According to r2SCAN+rVV10, GeSe in P63mc has a layer exfoliation energy of 28.3 meV/Å², a per-atom exfoliation energy of 173 meV atom⁻¹, a vacuum level difference between the two sides of the monolayer of 0.31 eV and a layer thickness z_max − z_min from atomic coordinates of 1.43 Å.
At the r2SCAN meta-GGA level, gallium vanadate (001) in C2/m (terminated by 2 O over GaO) shows a filled surface-state level above Ev of 0.12 eV and a tensile surface stress τ averaged over in-plane directions of 3.9 N/m.
According to HSE06 hybrid DFT, the (Cl_O–F_O) defect complex in α-alumina has a (0/+2) CTL above the VBM of 6.81 eV, a (0/+2) CTL below the CBM of 1.30 eV, a (-2/0) CTL above the VBM of 7.59 eV and a (-2/0) CTL below the CBM of 0.52 eV.
According to r2SCAN+rVV10, the (101) surface plane of BaSr3Ir intermetallic in P21 (terminated by half a plane of Sr over Sr and Sr) has a vacuum work function of 2.57 eV.